Simulation summary

1. Pd5Hf [Cmmm]: SevenNet-l3i5 (machine-learned potential) (remark: without LO-TO splitting) highest phonon wavenumber at q = 0 (without LO–TO splitting) 190 cm⁻¹
2. LaZn2Sb [P4/mmm]: HSE12s (remark: without LO-TO splitting) highest phonon wavenumber at q = 0 (without LO–TO splitting) 167 cm⁻¹
3. Fe3Ti2Si [P-3m1]: r2SCAN meta-GGA atomic volume 11.7 Å³ per atom
4. La3In2Si [P-3m1]: MACE-MPA-0 (machine-learned potential) atomic volume 28.8 Å³ per atom
5. TaAuAl [P4/nmm]: HSE06 hybrid DFT (remark: doubtful: it includes the strain energy of another functional's geometry) formation energy -0.28 eV/atom
6. ordered CuSn0.5Si0.5O3 [Pmm2], shear strain of +0.75% between the [100] and [010] directions: HSE06 hybrid DFT (remark: not the ground state) average nearest-neighbour interatomic distance 1.817 angstrom, shortest center-to-vertex distance in the Si coordination polyhedron 1.623 angstrom, longest center-to-vertex distance in the Si coordination polyhedron 1.682 angstrom
7. In3Te [R-3m]: PBEsol+D3(BJ) D(E) averaged from about 0.2 eV below to about 0.2 eV above E_F 0.407 states/eV per atom, ⟨v_F⟩ 9.614 10⁵ m/s
8. PtCu5 [P-62m]: HSE06 hybrid DFT D(E) averaged from about 0.2 eV below to about 0.2 eV above E_F 0.296 states/eV per atom